DFT results

Calculations on PdNi2Sn (space group #123) with DFT-PBEsol yield a DOS near EF (about ±0.2 eV) of 0.595 states/eV per atom and a mean Fermi speed of 1.691 10⁵ m/s. With DFT-r2SCAN, we obtain for CuZrP2 (space group #129) (at 6 GPa) a DOS near EF (about ±0.2 eV) of 0.304 states/eV per atom. With DFT-HSE06, we obtain for Y3Co7Ir2 (space group #166) a net spin moment of 1.04 μB per atom. With SOGGA, we obtain for 4H-Ge (+3% [0001] uniaxial strain, lateral dimensions fixed) a theoretical energy band gap of 0.00 eV.